Calculations on a neutral Sc-on-In antisite defect (Sc(In)) (site 2 of 2) in ScIn3Al4N8 (C2, #5) (pure-element reservoirs, 32-atom supercell) with DFT (r2SCAN) yield a defect formation energy of -3.37 eV.
Calculations on a (110)-oriented Mn3Pt2Ni5 surface (Pmmm, #47) (4.2 Å slab) with HSE03 (remark: doubtful: it includes the strain energy of another functional's geometry) yield a specific surface energy of 1.55 J/m2.